First-principles data

| crystal | symmetry | case | theory | remark | result |
|---|---|---|---|---|---|
| SbAsTe3 | Pnma | (001) surface plane | r2SCAN+rVV10 | - | surface energy 0.19 J/m2 |
| ordered Mg0.125Zn0.875Se | F-43m | - | HSE06 | - | magnetic moment 0.00 μB/atom |
| Na2TaWO6 (sodium tantalum tungsten oxide) | R-3 | - | r2SCAN | - | resistivity at 300 K of a square wire 8 nm wide in r2SCAN 37.7 μΩ cm |
| Mg3VS4 (magnesium vanadium sulfide) | Pm-3m | temperature: 300 | r2SCAN+rVV10 | without scattering by spins | lattice thermal conductivity in its best direction at 300 K by the Boltzmann equation in r2SCAN 22.06 W/(m K); mean lattice thermal conductivity with one isotope of each element at 300 K by the Boltzmann equation in r2SCAN 22.81 W/(m K); lattice thermal conductivity along a at 300 K by the Boltzmann equation in r2SCAN 22.06 W/(m K); lattice thermal conductivity along b at 300 K by the Boltzmann equation in r2SCAN 22.06 W/(m K); lattice thermal conductivity along c at 300 K by the Boltzmann equation in r2SCAN 22.06 W/(m K) |
| K2NiH4 (potassium nickel hydride) | I4/mmm | - | r2SCAN | - | formation energy -0.26 eV/atom |
| BaBi4Ti2Sn2O15 | Cmc2_1 | (113) surface plane | r2SCAN | - | surface energy 0.94 J/m2 |
| Ho8Bi3O8Te | P-3m1 | - | r2SCAN | - | width of the hyperbolic range of photon energy 0.76 eV; chroma C* 23; lightness L* 57; redness a* 17; yellowness b* 16; least plasma energy over polarisations 0.04 eV |
| Y5Bi4Te5 (yttrium bismuth telluride) | I4/mmm | - | r2SCAN+rVV10 | - | shear modulus 32 GPa; Young's modulus 81 GPa |